Computed values

Ca3Sr in Pm-3m by r2SCAN meta-GGA -> volume 47 Å³ per atom
AgCu2Sn in Pm, uniaxially strained by +1.2% along [001] by r2SCAN meta-GGA -> longest distance from Cu to its first shell of neighbours 3.296 Å, mean transverse strain -0.419 %